DFT results

formula & space group & system & functional & result \\
\hline
copper(III) oxide & Cmmm & - & r2SCAN+rVV10 & density of states within about 0.4 eV of the Fermi level 0.345 states/eV per atom; spin polarisation near the Fermi level -17.12 %; largest spin moment on one atom 0.711 μB \\
In$_8$As$_3$Sb$_5$ & P-1 & - & r2SCAN & density of states within about 0.4 eV of the Fermi level 0.518 states/eV per atom; shear modulus (Hill average) 21.53 GPa; Young's modulus (Hill average) 57.33 GPa; Poisson's ratio (Hill average) 0.332 \\
HgGeSe & P3m1 & Cd substituting for Hg, 1 in 9 & optB88-vdW & density of states within about 0.4 eV of the Fermi level 0.201 states/eV per atom \\
yttrium scandium oxide (Y$_2$Sc$_6$O) & Fm-3m & F$_{O}$, 1 of 4 replaced & OFR2 & density of states within about 0.4 eV of the Fermi level 1.488 states/eV per atom \\
hafnium germanide (Hf$_5$Ge$_3$) & P6$_3$/mcm & - & MS2 & density of states within about 0.4 eV of the Fermi level 0.489 states/eV per atom \\
calcium aluminum silicide (CaAl$_2$Si$_2$) & P6$_3$/mmc & Al$_{i}^{0}$, 30 atoms/cell & r2SCAN & density of states within about 0.4 eV of the Fermi level 0.191 states/eV per atom \\
Ag-Cu-In compound AgCuIn$_4$ & Cccm & - & r2SCAN & density of states within about 0.4 eV of the Fermi level 0.339 states/eV per atom \\
Cu2ZnAlTe4 & Fmm2 & - & PBEsol & density of states within about 0.4 eV of the Fermi level 0.430 states/eV per atom \\
Sc-Pt-In compound Sc$_4$PtIn$_3$ & P4/mmm & Va$_{Sc}^{0}$ (12-fold site), 32 atoms/cell & PBEsol & density of states within about 0.4 eV of the Fermi level 0.805 states/eV per atom \\
Ti3C2Si & P63/mmc & Pt substituting for Ti (3-fold site), 1 in 24 & r2SCAN & density of states within about 0.4 eV of the Fermi level 0.326 states/eV per atom \\
CuGeAsTe & R3m & Si$_{As}$, 1 of 7 replaced & LDA & density of states within about 0.4 eV of the Fermi level 0.276 states/eV per atom \\
ZnNi2Se4 & I41/amd & In substituting for Zn, 1 in 4 & r2SCAN & density of states within about 0.4 eV of the Fermi level 0.626 states/eV per atom \\
palladium boride (Pd$_{13}$B$_2$) & P-1 & Li$_{Pd}$ (site 6 of 7), 1 of 26 replaced & HSE06 & density of states within about 0.4 eV of the Fermi level 0.424 states/eV per atom \\
Hf3GeCN & P-3m1 & - & r2SCAN & density of states within about 0.4 eV of the Fermi level 0.293 states/eV per atom \\
Hf-Pd-In compound Hf$_6$PdIn$_2$ & P-62m & Va$_{In}^{0}$, 27 atoms/cell & HSE06 & density of states within about 0.4 eV of the Fermi level 0.642 states/eV per atom \\
vanadium chromium germanide (V$_6$CrGe) & Pm-3 & Va$_{V}^{0}$, 32 atoms/cell & PBEsol & density of states within about 0.4 eV of the Fermi level 1.039 states/eV per atom \\
Ti-Rh compound Ti$_5$Rh$_3$ & P6$_3$/mcm & - & PBEsol & density of states within about 0.4 eV of the Fermi level 1.165 states/eV per atom \\
Sc-Ru-Zn-Ga compound Sc$_4$RuZnGa$_2$ & R-3m & Au$_{Ru}$, 1 of 4 replaced & HSE06 & density of states within about 0.4 eV of the Fermi level 0.354 states/eV per atom \\
calcium aluminum nitride (Ca$_4$Al$_2$N) & I4$_1$/amd & - & LDA & density of states within about 0.4 eV of the Fermi level 0.390 states/eV per atom \\
Mg-Co-Zn compound MgCo$_6$Zn$_6$ & Immm & Co$_{Zn}^{0}$ (site 2 of 3), 26 atoms/cell & PBEsol & density of states within about 0.4 eV of the Fermi level 0.917 states/eV per atom; spin polarisation near the Fermi level -56.06 %; net spin moment of the cell 16.92 μB; largest spin moment on one atom 1.498 μB \\
zirconium bismuth antimonide (Zr$_6$BiSb) & Pm-3 & Bi$_{Sb}^{0}$, 32 atoms/cell & r2SCAN+SOC & density of states within about 0.4 eV of the Fermi level 1.233 states/eV per atom \\
gold & Fm-3m & - & WC & density of states within about 0.4 eV of the Fermi level 0.290 states/eV per atom \\
Sr-Mg-Ag-Zn compound SrMgAgZn & R3m & Ag$_{Mg}^{0}$, 32 atoms/cell & r2SCAN & density of states within about 0.4 eV of the Fermi level 0.520 states/eV per atom \\
Zr5SnSb2 & C2/c & In substituting for Sn, 1 in 4 & r2SCAN & density of states within about 0.4 eV of the Fermi level 0.714 states/eV per atom \\
W$_2$MoSiC$_4$ & P3m1 & N$_{C}$ (next to 3 Mo and 1 W), 1 of 16 replaced & r2SCAN & density of states within about 0.4 eV of the Fermi level 0.450 states/eV per atom \\
ZrMoCN & P3 & - & HSE06 & density of states within about 0.4 eV of the Fermi level 0.348 states/eV per atom \\
tantalum ruthenium arsenide (Ta$_2$Ru$_5$As) & Pbam & Nb$_{Ta}$, 1 of 8 replaced & HSE06 & density of states within about 0.4 eV of the Fermi level 0.284 states/eV per atom \\
Ir-Sn compound IrSn$_2$ & Fm-3m & Ge$_{Sn}$, Ge doping level: 12.5% & r2SCAN & density of states within about 0.4 eV of the Fermi level 0.425 states/eV per atom \\
Y2Ni4Ge3Si & P-4m2 & neutral Ge-on-Ni antisite (site 1 of 3), 30-atom cell & HSE06 & density of states within about 0.4 eV of the Fermi level 0.319 states/eV per atom \\
ZrNi2Si2 & I4/mmm & - & HSE03 & density of states within about 0.4 eV of the Fermi level 0.426 states/eV per atom \\
Hf-Zr-Ag compound HfZrAg & I4mm & Ti$_{Zr}$, 1 of 9 replaced & HSEsol & density of states within about 0.4 eV of the Fermi level 0.370 states/eV per atom \\
L12 NbRh$_3$ & - & - & v2-sregTM & density of states within about 0.4 eV of the Fermi level 0.607 states/eV per atom \\